First-principles data

a free-standing (101) film of 8 cation layers cut from polar orthorhombic (Pca21) HfO2, polar axis c, with 1 × (O replaced by 2 F) on each face per 36 Å² cell | one-shot HSE06 on r²SCAN+rVV10 orbitals and geometries (remark: this method missed its lab check; it may have no barrier to the lower form; only metastable; the k-mesh can miss a band edge) | IP (bulk VBM, P⁺ surface) 8.19 eV | depth of the bulk valence band maximum below the vacuum level of the negative polar face 10.54 eV
substrate-free ZrO2 film 3 cation layers thick, cut parallel to the (112) plane of the tetragonal P42/nmc crystal, indexed on a 3.6 × 3.6 × 5.2 Å cell, bare, held to its symmetry | one-shot HSE06 on r²SCAN+rVV10 orbitals and geometries (remark: not checked against measurements; keeps its phase only while its symmetry is held; the k-mesh can miss a band edge) | E_vac − E_VBM averaged over both surfaces 6.67 eV | average electron affinity (EA) of the top and bottom surfaces 1.71 eV | calculated E_g (counting any surface states) 4.96 eV